{"formula": "monoclinic CsTlF2", "sg": "#12", "xc": "HSE", "calculated energy band gap [eV]": 4.79}